r²SCAN on r²SCAN+rVV10 geometries run on clean (0001) surface of ruthenium, C atom (bonded to 3 H and O) of intact adsorbed SiMe3(OMe), at a coverage of 0.99/nm² finished: Bader charge of C (ground state) = 0.44 e, Bader charge of C (with the core hole, counting its charge) = -0.64 e, adsorbate's gain of Bader electrons with the core hole (which overstates the charge transfer) = 0.42
r²SCAN on r²SCAN+rVV10 geometries run on a-SiO2 (4.1 Si-CH3/nm²), surface C atom (bonded to 3 H, and to O of the adsorbate; 2.7 Å above the adsorbate-free surface's top heavy atom) beside reacted RuO4 (turned into CH3O4Ru (with CH3 from the slab, on Si)), at a coverage of 0.69/nm² (remark: one small patch, and a learned potential made the glass; other products may be lower) finished: Bader charge of C (ground state) = 0.48 e, Bader charge of C (with the core hole, counting its charge) = -0.58 e
r2SCAN run on 4H-SiC, boron interstitial (B_i), 4H polytype, charge +1, atom: C with 1 B at 1.74 Å and 4 Si at 1.93 to 1.97 Å, 1.7 Å from the defect finished: Bader charge of C (ground state) = -2.77 e, change in the Bader charge of C (from the perfect crystal) = -0.04 e
r²SCAN on r²SCAN+rVV10 geometries run on am-Al2O3 with a surface OH concentration of 7.2 per nm², C atom (in a molecule with no bond to the surface; bonded to H and 2 C; one of 2 alike) of intact adsorbed pyrrole, at a coverage of 0.90/nm² (remark: one small patch, and a learned potential made the glass; the surface is metastable, as it has a lower form; a bond of the surface opens) finished: Bader charge of C (ground state) = -0.09 e, Bader charge of C (with the core hole, counting its charge) = -1.22 e, adsorbate's gain of Bader electrons with the core hole (which overstates the charge transfer) = 0.09
r²SCAN on r²SCAN+rVV10 geometries run on clean (110) surface of molybdenum, C atom (in C2H5S; bonded to 3 H and C) of the adsorbed product of the step EtSH → SEt* + H* (EtSH dissociates at a bond to H), at a coverage of 0.89/nm² (remark: the product may have lower forms) finished: Bader charge of C (ground state) = 0.02 e, Bader charge of C (with the core hole, counting its charge) = -1.12 e, adsorbate's gain of Bader electrons with the core hole (which overstates the charge transfer) = 0.48
r²SCAN on r²SCAN+rVV10 geometries run on aminated m-HfO2(001) surface with bridging NH2 and bridging OH coverages of 3.8 and 3.8 nm⁻², respectively, C atom (bonded to H and 2 C; one of 5 alike) of intact adsorbed aniline, at a coverage of 0.95/nm² (remark: the surface is metastable, as it has a lower form) finished: Bader charge of C (ground state) = -0.06 e, Bader charge of C (with the core hole, counting its charge) = -1.26 e, adsorbate's gain of Bader electrons with the core hole (which overstates the charge transfer) = 0.10, range of the initial-state C 1s shifts over the like atoms (highest less lowest) = 0.15 eV
r²SCAN on r²SCAN+rVV10 geometries run on Si(100)-(2×1), with one H on each dimer atom, C atom (in C2H2; bonded to H and C, and to Si of the surface; one of 2 alike) of reacted C2H2 (inserted into a surface Si-Si bond), coverage 0.85 per nm² (remark: other products may be lower) finished: Bader charge of C (ground state) = -0.64 e
r²SCAN on r²SCAN+rVV10 geometries run on clean (111) surface of iridium, C atom (bonded to F and 2 C, and to Ir of the surface; one of 2 alike) of intact adsorbed hexafluorobutadiene, at a coverage of 0.98/nm² finished: Bader charge of C (ground state) = 0.52 e, Bader charge of C (with the core hole, counting its charge) = -0.34 e, adsorbate's gain of Bader electrons with the core hole (which overstates the charge transfer) = 0.98
r²SCAN on r²SCAN+rVV10 geometries run on AlN(10-10) (clean surface), C atom (bonded to 3 H and Si; one of 3 alike) of intact adsorbed SiMe3Cl, at a coverage of 1.08/nm² (remark: at best metastable, as a reacted form is lower) finished: Bader charge of C (ground state) = -0.81 e, Bader charge of C (with the core hole, counting its charge) = -1.46 e, adsorbate's gain of Bader electrons with the core hole (which overstates the charge transfer) = 0.10, range of the initial-state C 1s shifts over the like atoms (highest less lowest) = 0.34 eV
r²SCAN on r²SCAN+rVV10 geometries run on clean β-Si3N4(0001) surface, C atom (bonded to H and 2 C, and to N of the surface) of intact adsorbed pyridine, at a coverage of 0.67/nm² (remark: the surface is metastable, as it has a lower form) finished: Bader charge of C (ground state) = 0.34 e, Bader charge of C (with the core hole, counting its charge) = -0.65 e, adsorbate's gain of Bader electrons with the core hole (which overstates the charge transfer) = 0.78